DFT results

CaGeOsO5 (space group C2/c) by r²SCAN => magnetic moment per atom 0.0 Bohr magnetons per atom
Mn(NH3)O (space group P21/m) by r2SCAN+rVV10 => ΔHf -0.8 eV atom⁻¹
CsCu3TiSe4 (space group P21/m) by r²SCAN => magnetic moment per atom 0.0 Bohr magnetons per atom
KAuSb (space group Cmcm) by r²SCAN => mean atomic volume 35 Å^3/atom
YbB6 (space group Pm-3m) by PBE => magnetic moment per atom 0.0 Bohr magnetons per atom
Cs2ZnFe(CN)6 (space group Fm-3m) by r2SCAN+rVV10 => theoretical VBM–CBM gap 4.6 eV
BaCN2 (space group R-3m) by PBE => theoretical density 3.55 g/cm3, cohesive energy 5.88 eV atom⁻¹; vs experimental value: BaCN2 (orthorhombic, Pn21a or Pnma): density = 3.11 g/cm³ (single crystal, X-ray density, X-ray diffraction)
YPt (space group Pm-3m) by PBE => mean atomic volume 21 Å^3/atom
perovskite RbCaH3 by AFQMC on cohesion (against r2SCAN) => ΔE_coh (AFQMC − DFT) -0.03 eV atom⁻¹
CsPb2Nb3O10 (space group P4/mmm) by PBE => ΔHf -2.3 eV atom⁻¹
BaLaCuTeSe2 (space group Cmcm) by HSE06 => mean atomic volume 31 Å^3/atom
Ba2La3As4 (space group R-3m) by r²SCAN => mean atomic volume 37 Å^3/atom
AgS (space group C2/m) by r2SCAN+D4 => theoretical density 5.57 g/cm3, E_hull (compound itself excluded from the hull) 71 meV per atom
LaYFe4 (space group F-43m) by PBE => magnetic moment per atom 1.3 Bohr magnetons per atom
Li2SnSe3 (space group Cc) by HSE06 => theoretical Eg (direct) 2.21 eV
EuB2O3F2 (space group P31m) by HSE06+D3 => mean atomic volume 10 Å^3/atom
La2Cu2I (space group P-6m2) by PBE => magnetic moment per atom 0.0 Bohr magnetons per atom
K3CoF6 (space group Fm-3m) by PBE+U => theoretical density 2.90 g/cm3; vs experimental value: density = 3.11 g/cm³ (cubic)
La2GdNi6 (space group I41/amd) by r²SCAN => theoretical VBM–CBM gap 0.0 eV
Li4Ta2O7 (space group P4mm) by r²SCAN => ΔHf -2.6 eV atom⁻¹
RbV2S2F (space group P4/mmm) by r²SCAN => theoretical density 3.71 g/cm3, cohesive energy 4.51 eV atom⁻¹
NSF (space group Cm) by r2SCAN+D4 => ΔHf -0.5 eV atom⁻¹
FeCo5Ge4 (space group Cm) by PBE => ΔHf -0.2 eV atom⁻¹
Ba2SrCl6 (space group Immm) by DD-r2SCANH with spin-orbit coupling => lowest direct band-to-band transition energy minus band gap in DD-r2SCANH 0.03 eV